Calculated properties

According to DFT-r2SCAN, RuLaSrBaO6 (space group R3, No. 146) (remark: doubtful: it includes the strain energy of another functional's geometry) has a ΔH_mix relative to Ba2LaRuO6 (R-3) and Sr2LaRuO6 (R-3) of 9.004 meV atom⁻¹.